BLYP predicts that a neutral missing Al atom (v(Al)) (next to 6 Al, 2 Mo, 2 Ni and 2 Ti) in TiMoNi2Al4 (space group Pmm2) (vs. pure elements, 32 atoms/cell) (remark: doubtful: it includes the strain energy of another functional's geometry) has an E_form of 1.05 eV.
PBEsol predicts that a neutral missing Ta atom (Va(Ta)) (next to 4 Ta and 12 V) in Ta3V8Au (space group P3m1) (vs. pure elements, 36 atoms/cell) has an E_form of 5.82 eV.
HSE06 predicts that a neutral H interstitial (H(i)) in Pt3Ag5 (space group R-3m) (32-atom cell, Pt-rich growth conditions) (remark: doubtful: it includes the strain energy of another functional's geometry) has an E_form of -0.18 eV.
BEEF-vdW predicts that a neutral missing B atom (v(B)) in Nb5B2As (space group Fmmm) (vs. pure elements, 32 atoms/cell) (remark: doubtful: it includes the strain energy of another functional's geometry) has an E_form of 3.28 eV.
HSE06 predicts that a neutral Cl vacancy in SrInClBr2 (space group P21/m) (30-atom cell, from the pure elements) (remark: doubtful: a label or description may not fit the structure that was computed) has an E_form of 3.25 eV.
r2SCAN predicts that a neutral Ba interstitial in Ba2Ga3Al (space group Fmmm) (24-atom cell, from the pure elements) has an E_form of 1.86 eV.
r2SCAN gives a neutral Si vacancy (5-fold site) in La2Ir4GeSi3 (space group P-4m2) (30-atom cell, from the pure elements) an E_form of 3.70 eV.
PET-OMat-S (machine-learned potential) gives a neutral Hf antisite on the Fe site (Hf(Fe)) (site 2 of 2) in HfFe6Ga6 (space group Immm) (vs. pure elements, 26 atoms/cell) an E_form of 1.12 eV.
HSE06+D3(BJ) gives a neutral Ta antisite on the Mo site (Ta(Mo)) in VMo2TaS8 (space group Imm2) (vs. pure elements, 24 atoms/cell) (remark: doubtful: it includes the strain energy of another functional's geometry) an E_form of -0.76 eV.
r2SCAN-L gives a neutral missing Sr atom (v(Sr)) (site 2 of 2) in Sr3Al2SnO9 (space group P-3m1) (vs. pure elements, 45 atoms/cell) (remark: doubtful: it includes the strain energy of another functional's geometry) an E_form of 9.16 eV.
r2SCAN+D3(BJ) gives a neutral missing Ga atom (v(Ga)) (site 5 of 6) in Ga6TeSe5 (space group P3m1) (vs. pure elements, 36 atoms/cell) an E_form of 2.68 eV.
r2SCAN+D3(BJ)-ATM gives a neutral Sb antisite on the P site (Sb(P)) (site 6 of 6) in In6AlP6Sb (space group R3m) (vs. pure elements, 42 atoms/cell) (remark: doubtful: it includes the strain energy of another functional's geometry) an E_form of 0.59 eV.
HSE06 gives the neutral Se self-interstitial (Se(i)) in Cd2Zn4S5Se (space group Cm) (vs. pure elements, 36 atoms/cell) an E_form of 1.87 eV.
r2SCAN gives a neutral Ru-on-V antisite in VRuCoPt (space group Pmmm) (32-atom cell, from the pure elements) an E_form of 2.22 eV.
LDA predicts that a neutral W-on-Te antisite (site 3 of 3) in WMo3Se5Te3 (space group Pm) (24-atom cell, from the pure elements) (remark: doubtful: it includes the strain energy of another functional's geometry) has an E_form of 5.41 eV.
HSE06 predicts that a neutral missing vanadium atom (Va(V)) in AgVF6 (space group R-3) (vs. pure elements, 32 atoms/cell) (remark: doubtful: it includes the strain energy of another functional's geometry) has an E_form of 17.30 eV.